Simulation summary

We ran LAK on r²SCAN geometries on a Zn atom (bonded to 4 O at 1.89 to 2.01 Å) in non-crystalline Ga-Zn oxide of metal composition Ga:Zn = 1:5 (non-defective cell, melt-quench realization 3) (remark: such values missed their lab check; a learned potential made the glass) and found that its ⁶⁷Zn NQCC (C_Q) is -20.0 MHz.
When an excess Ag atom in non-crystalline LaAlO3 (charge state q = +1, arithmetic mean over cells) is calculated with PBEsol on r²SCAN geometries (remark: not checked against measurements; a learned potential made the glass), the migration barrier over 10 Å from the lowest-energy site is 1.79 eV.
We ran ωB97M-V/SMD//B3LYP-D4 on aqueous Si-O scission with HF2⁻ as the etching species (Si(OH)3-OSiH3 cluster for SiO2) (microsolvated by 6 extra waters, 1 mol/L etchant, associative route) (remark: this method missed its lab check) and found that its ΔEel(separated reactants → reactant complex) is -47.0 kJ mol⁻¹, its electronic energy change from the separated reactants to the first transition state (forming the Si-F bond) is -11.5 kJ mol⁻¹, its electronic energy of the intermediate (IM, adduct) relative to the separated-reactant asymptote is -41.8 kJ mol⁻¹, its electronic energy of the second transition state (Si–O bond breaking with hydrogen transfer) with respect to the isolated reactants is -22.1 kJ mol⁻¹ and its relative electronic energy of the product complex (separated reactants set to zero) is -52.3 kJ mol⁻¹.
We ran r²SCAN+rVV10 on polar orthorhombic (Pca21) ZrO2 with Sr on 3.12% of the cation sites, compensating vacancies on 1.56% of the O sites and uncompensated vacancies on 1.56% of the O sites (stress-free, one quasi-random Zr31SrO62 cell) and found that its CN_eff(Sr) is 6.3, its mean bond length of strontium atoms is 2.442 angstrom, its CN_eff(Zr) is 6.5, its mean bond length of zirconium atoms is 2.142 angstrom, its CN_eff(O) is 3.4 and its mean bond length of oxygen atoms is 2.144 angstrom.
When InMe3 adsorbed on fluorinated α-Al2O3(0001), with 5.1 terminal F and 5.1 bridging F per nm² (molecular adsorption, coverage 0.73 nm⁻²) is calculated with r²SCAN+rVV10 (remark: not checked against measurements; partly dissociated, with a bond stretched by over 18%; at best metastable, as a reacted form is lower in r2SCAN+rVV10; a bond of the surface opens), the ΔE_ads (negative means binding) is -1.48 eV.
We ran HSE06 on r²SCAN+rVV10 geometries on a parallel bilayer of MoSi2N4 in AbBcBbA BcCaCcB stacking (under a vertical pressure of 8 GPa, sites lettered from the bottom, anions in capitals) (remark: not checked against measurements) and found that its computed band-gap energy is 1.92 eV.
We ran LDA on r²SCAN+rVV10 geometries on a shorted MIM capacitor with Ni(001) electrodes and a tetragonal (P42/nmc) Hf0.5Zr0.5O2(100) dielectric (8 cation planes thick, ordered alloy, clamped to the polar phase's lattice, pseudocubic indices, fourfold axis in the plane along the polar phase's long axis, fcc Ni strained to fit the film, abrupt single-domain model) (remark: not checked against measurements) and found that its relative energy (same capacitor with a polar film = 0) is 77 meV per formula unit and its two-interface and field contribution to the energy versus the polar capacitor is 0.19 J/m^2.
We ran hybrid DFT (HSE06) on the gallium–iron complex (Ga_Si–Fe_i) in diamond cubic Si (total spin moment of 4 μB in the +1 charge state and 3 μB in the 0 charge state) (remark: the carrier changes its orbital on the way; from an extrapolated curve; such barriers missed their lab check, and real ones can be far lower) and found that its height of the crossing point above the initial-state minimum in the configuration coordinate diagram, electron capture at q = +1 is 1.74 eV and its classical hole-capture energy barrier from the crossing of the configuration-coordinate curves, initial charge 0 is 0.10 eV.
We ran ωB97M-V/C-PCM//B3LYP-D4 on wet-chemical Ge-Si bond oxidation in SiGe (Ge(OH)3-SiH3 cluster) by aqueous H2O2 containing HCl (3 additional explicit water molecules, 1 M preassociated etchant, stepwise oxidation) (remark: this method missed its lab check) and found that its ΔG(separated reactants → reactant complex) at 25 °C is 5.0 kJ mol⁻¹, its Gibbs energy of the first intermediate relative to the separated reactants (with the bond broken and nothing in its place, 25 °C) is -34.6 kJ/mol, its Gibbs free energy change from the free reactants to the second transition state (formation of the Si–O bond and 2 hydrogen transfers) at 25 °C is -3.4 kJ mol⁻¹, its ΔG(INT2) vs. separated reactants (bond broken, site left vacant, 25 °C) is -32.1 kJ mol⁻¹, its ΔG(INT3) vs. separated reactants, bond cleaved with no group replacing it, T = 25 °C is -49.1 kJ mol⁻¹ and its Gibbs energy of the fourth transition state relative to the separated reactants (Ge-O forms, O-O breaks and 2 H transfers, 25 °C) is 25.5 kJ/mol.
We ran harmonic transition-state theory on r²SCAN+rVV10//rev-vdW-DF2 on MoO(CH2CHCH2)* dissociation to Mo(CH2CHCH2)* + O* at the (111) surface of molybdenum (remark: the same calculation in rev-vdW-DF2 missed its lab check on barriers) and found that its log10 k_fwd (s⁻¹) at 200 °C is 4.3, its log10 k_fwd (s⁻¹) at 300 °C is 6.0, its log10 k_fwd (s⁻¹) at 400 °C is 7.1 and its log10 of the site-normalized backward rate constant in s⁻¹ at unit coverages, 300 °C is 7.3.
When Al on Si's site next to F on O's site in ZrSiO4 (space group I41/amd) (in its lowest form at each charge) is calculated with HSEsol (remark: not checked against measurements), the relaxation volume in charge state +1 with the Fermi level at the valence band maximum is 4.8 Å³ and the relaxation volume (charge state +1, electron reservoir at the CBM) is 8.9 Å³.
We ran RPBE on r²SCAN geometries on Bi on Zr's site in amorphous Zr41Si11N48 (mean over sites) (remark: not checked against measurements; a learned potential made the glass; some hops end in hardly any well; other atoms move most in some hops; sites were chosen for an easy hop of the host's atom) and found that its migration barrier into a neighboring Zr vacancy is 0.76 eV.
When Li on Ga's site next to interstitial Be in wurtzite GaN (space group P63mc) (net spin 1 μB at charge +1 and 0 μB at charge 0) is calculated with hybrid DFT (HSE06) (remark: it has rearranged away from the named sites; the same atoms are lower as another defect; from an extrapolated curve; such values missed their lab check), the reorganization energy in charge state +1, from the optimized geometry of charge state 0 is 0.52 eV and the Huang–Rhys factor S for relaxation in charge state +1 from the geometry of charge state 0 is 13.
When an O vacancy near the interface of a ZrO2 and SiO2 bilayer on Si(001), ZrO2 outermost (second SiO2/ZrO2 interface (3), 0.4 Å into the amorphous SiO2, mixed site with 1 Si and 2 Zr bonds) is calculated with hybrid DFT (HSE06) (remark: one site in one model; a metastable level; not converged with the cell's size; this method missed its lab check; includes rebonding), the offset ΔQ of the potential energy minima in the configuration coordinate diagram, +2/+1 is 6.5 amu^½ Å.
We ran ωB97M-V//ωB97X-D3(BJ) on the gas-phase dissociative electron attachment e⁻ + NbCl5(OMe2) → NbCl4(OMe2) + Cl⁻ (remark: not checked against measurements) and found that its 0 K thermochemical threshold energy is -0.89 eV.
When the reaction S-S + CH3OH → S-OCH3 + H-S of one molecule with one S-S bond in glassy GeS2 (at one 2.06 Å bond picked for a low product, with the attacked S bonded to 1 S and 1 Ge, and the leaving S to 1 S and 1 Ge at an angle of 95° to the bond) is calculated with r²SCAN+rVV10 (remark: a learned potential made the glass), the zero-point correction ΔE_ZPE for the intact molecule adjacent to the bond before reaction (vs. isolated molecule and pristine glass) is 0.05 eV and the ΔE_ZPE for the reaction (starting from the free gas and the empty glass) is -0.03 eV.
We ran ωB97M-V//r²SCAN+rVV10 on the reaction Al(N2H4)2* + 3 F* → Al vacancy + AlF3(N2H4)2(g) at a top Al atom (originally bonded to 6 F) on six-coordinate site of α-AlF3(01-12) (simulation cell with a 1.92 nm² cross-section parallel to the surface) (remark: not checked against measurements; a state may be metastable) and found that its ΔE_des of the etch product is 5.17 eV.
When an In atom (with a share of the trapped electrons; neighbours O at 2.06, 2.20, 2.25, 2.26 and 2.42 Å; nearest metal In at 2.93 Å; 3.33 Å from the defect) at an O vacancy holding one H (charge -1; as H on metal; the missing O was bonded to 2 In and 1 Ga; nearest metals Ga at 1.9 Å, In at 2.3 Å, In at 2.3 Å, In at 3.3 Å and In at 3.5 Å) in amorphous mixed oxide of indium, gallium and zinc in the atomic proportions 3:2:1 is calculated with HSE06 ΔSCF on r²SCAN geometries (remark: not checked against measurements; a learned potential made the glass; it may ionize in a larger cell; metals trap two of the electrons, and in HSE06 such forms are almost never as stable as charge +1; without the cell's charged background, about 0.2 eV higher per unit of positive charge), the In 3d core-level binding energy shift relative to the In average in the defect-free film is -0.34 eV.
We ran DFT (r2SCAN) on cation-deficient wurtzite AlN with 2.08% of cation sites vacant to compensate Si on 6.25% of cation sites ((0001) layer under equibiaxial strain of +2%, one Al44Si3N48 special quasi-random cell, domain-wall-free polarity inversion through the h-BN-like layered structure) (remark: the same calculation in r2SCAN+rVV10 missed its lab check; real films switch at far lower fields) and found that its intrinsic coercive field from max. dE/dP along the path, forward switching is 29.1 MV/cm and its backward intrinsic coercive field (maximum-slope estimate from the switching path) is 29.1 MV/cm.
We ran DFT (PBEsol) on the band of the antisymmetric deformation of CH3 bonded to O (4 modes per cell) at the reacting site after the step N-H* + Si(nPr)(OMe)3 → N-Si(nPr)(OMe)2* + MeOH on (0001) face of beta-Si3N4 carrying 6.0 NH2 sites and 6.0 NH sites per nm² (cell covering 1.5 square nanometres) (remark: not checked against measurements; the product may have lower forms; rough, from few k-points) and found that its infrared intensity per cell, sum of the two in-plane polarizations is 29 km/mol.
We ran PBEsol ΔSCF on r²SCAN geometries on Be on Ga's site next to Zr on Ga's site in β-Ga2O3 (space group C2/m) (charge 0, on the Ga site with 4 O at 1.84 to 1.87 Å and the Ga site with 6 O at 1.94 to 2.08 Å, atom: Be with 4 O at 1.62 to 1.74 Å, part of the defect) (remark: such values missed their lab check, which had only other elements) and found that its Be 1s core-level binding energy shift relative to substitutional Be on the Ga site in charge state -1 is 0.50 eV.
We ran RPBE ΔSCF on r²SCAN+rVV10 geometries on a surface W atom (bonded to 10 W, and to 2 Cl of the adsorbate; 0.1 Å above the adsorbate-free surface's top heavy atom) beside the adsorbed product of the step TiCl2* → TiCl* + Cl* (earlier: TiCl4 dissociates at its bond to Cl, then the fragment gives Cl to the face) on bare W(110) (coverage 0.88 per nm²) (remark: its lab check passed, but had no case like this; the product may have lower forms) and found that its W 4f7/2 core-level binding energy relative to EF (calibrated against one experimental peak) is 31.37 eV and its W 4f7/2 BE shift from the substrate signal is -0.02 eV.
We ran hybrid DFT (HSE06) on Nb on Sn's site next to Zn on Sn's site in rutile SnO2 (space group P42/mnm) (charge +1, spin 1, about C1 symmetry, nucleus: Sn with 6 O at 2.03 to 2.08 Å, 4.7 Å from the atom with the most spin) (remark: the isotropic part lacks core polarization) and found that its smallest-magnitude principal value of the ¹¹⁹Sn hyperfine tensor is 10.9 MHz, its principal ¹¹⁹Sn hyperfine coupling constant of intermediate magnitude is 11.2 MHz and its A(¹¹⁹Sn) principal value (largest in magnitude) is 11.7 MHz.
When gaseous Ge(SiH3)2 (name: bis(silyl)germanium) is calculated with binary-encounter-Bethe (BEB) theory on G0W0 levels//ωB97X-D3(BJ) (remark: not checked against measurements), the electron ionization (EI) cross-section peak energy is 53 eV.
We ran DFT (r2SCAN) on nitrogen diffusing along a symmetric Σ3 (112)[1-10] tilt boundary in FCC rhodium (remark: this method missed its lab check) and found that its barrier to interstitial diffusion of N along [1-10] is 0.44 eV and its barrier to interstitial diffusion of N along [11-1] is 1.44 eV.
We ran r²SCAN+rVV10 on rescaled PBEsol geometries on (0001) cleavage through a layer of substitutional Ca on Co sites in Co (space group P63/mmc) (4.78 Ca atoms/nm² (1 per 4 primitive surface cells), charge-neutral supercell, cleaved between atomic layers 1.98 Å apart) (remark: not checked against measurements) and found that its change in the work of rigid separation from the pure host value, per calcium atom is -0.94 eV, its maximum traction under rigid separation (estimated at the PBEsol peak-traction opening) is 28.7 GPa and its relative shift of the maximum traction from the pure-crystal value, estimated at the opening of maximum traction in PBEsol is -22.2 %.
We ran PBE0-D3(BJ)/SMD//B3LYP-D4 on the aqueous cleavage of the Si-N bond of SiF3-NHSi(NH2)3 (a cluster model of silicon nitride) by H3PO4 (3 further explicit waters, etchant at 1 mol/L, associative path) (remark: this method missed its lab check; the change with temperature is unreliable; ωB97M-V's Si-N barriers are far below those from measured etch rates) and found that its base-10 logarithm of the per-bond Eyring rate in s⁻¹ at 80 °C and an etchant concentration of 1 mol L⁻¹ is 7.7 and its base-10 logarithm of the per-bond Eyring rate in s⁻¹ at 160 °C and an etchant concentration of 1 mol L⁻¹ is 8.6.
When the product complex of the gas-phase protolysis Nb((CH3)3CN)(N(CH3)2)3 + (CH3)3CNH2 → Nb((CH3)3CNH)((CH3)3CN)(N(CH3)2)2 + HN(CH3)2 (singlet) is calculated with PBE0-D3(BJ)//ωB97X-D3(BJ) (remark: not checked against measurements), the H(298 K) − ΣH(free reactants, 298 K) is -26.1 kJ mol⁻¹.
When an O atom (bonded to 4 In at 2.15 to 2.22 Å) in non-crystalline In-Zn oxide of metal composition In:Zn = 2:1 (non-defective cell, melt-quench realization 7) is calculated with LAK on r²SCAN geometries (remark: such values missed their lab check; a learned potential made the glass; the sign means little, as η is near 1), the ¹⁷O quadrupole coupling C_Q (eQV_zz/h) is -1.06 MHz.
We ran rev-vdW-DF2 on a bilayer of GaSe-type GaInS2 (S-In-Ga-S from the bottom) on SnS2 in AbC AbbA stacking (sites labeled bottom to top, uppercase for anions and lowercase for cations, strained to the same lattice parameter) (remark: not checked against measurements) and found that its vertical distance between the nearest atomic planes of adjacent layers is 2.954 angstrom, its electrostatic potential of the top vacuum region relative to the bottom one is 397.8 mV, its rigid-layer shear (C) mode frequency is 17.7 cm-1 and its wavenumber of the rigid-layer breathing mode is 29.4 cm-1.
We ran DD-r²SCAN on Ca on Hf's site next to N on O's site in monoclinic HfO2 (space group P21/c) (in its lowest form at each charge) (remark: not checked against measurements) and found that its relaxation volume in charge state +2 with the Fermi level at the valence band maximum is 9.5 Å³ and its relaxation volume (charge state +2, electron reservoir at the CBM) is 12.0 Å³.
When an O atom (bonded to 2 Ga and 1 Zn; 3.11 Å from the defect) at an O vacancy with one H 3.9 Å away (charge -1; as H on metal; the missing O was bonded to 1 Ga and 3 Zn; the metals nearest to the vacant site are Ga at 1.6 Å, Zn at 1.6 Å, Ga at 2.0 Å, Ga at 3.2 Å and Ga at 3.3 Å) in amorphous mixed oxide of indium, gallium and zinc in the atomic proportions 1:3:2 is calculated with DFT (r2SCAN) (remark: such values missed their lab check; a learned potential made the glass; it may ionize in a larger cell; metals trap two of the electrons, and in HSE06 such forms are almost never as stable as charge +1), the ¹⁷O quadrupole coupling C_Q (eQV_zz/h) is -3.57 MHz and the ηQ is 0.57.